Computed values

baddeleyite (ZrO2), Nb(Zr)-Sr(Zr) pair, charge -2, spin 1/2, about C1 symmetry, nucleus: Nb with 7 O at 1.94 to 2.29 Å, part of the defect and with the most spin by PBEsol on HSE06 geometries (remark: transition-metal guests' couplings missed their lab check; much of the isotropic part may be the PAW potential's error; the PAW potential put a test molecule's isotropic part far off; the orbital term is left out, and may be large) => A_iso(⁹³Nb) -135 MHz
monoclinic HfO2, Mg(Hf)-Nb(Hf) pair, charge 0, spin 1/2, about C1 symmetry, nucleus: Nb with 7 O at 1.84 to 2.31 Å, part of the defect, 4.24 Å from the atom with the most spin by r²SCAN on HSE06 geometries (remark: transition-metal guests' couplings missed their lab check; this charge is never the stable one; in a test radical the isotropic part was over 25% off the all-electron value) => A_iso(⁹³Nb) 0.19 MHz, anisotropic hyperfine constant b of ⁹³Nb (A∥ = a + 2b) 0.14 MHz
β-Si3N4 in #176, point defect Nb(Si), charge 0, spin 1/2, about Cs symmetry, nucleus: Nb with 5 N at 1.94 to 2.76 Å, part of the defect and with the most spin by PBEsol on HSE06 geometries (remark: transition-metal guests' couplings missed their lab check; much of the isotropic part may be the PAW potential's error; the PAW potential put a test molecule's isotropic part far off; the orbital term is left out, and may be large) => A_iso(⁹³Nb) -85.5 MHz
wurtzite GaN, point defect Nb(Ga), charge +1, spin 1/2, about C1 symmetry, nucleus: Nb with 4 N at 1.98 to 2.05 Å, part of the defect and with the most spin by DD-PBE0 on HSE06 geometries (remark: transition-metal guests' couplings missed their lab check; much of the isotropic part may be the PAW potential's error; the PAW potential put a test molecule's isotropic part far off; the orbital term is left out, and may be large) => A_iso(⁹³Nb) -166 MHz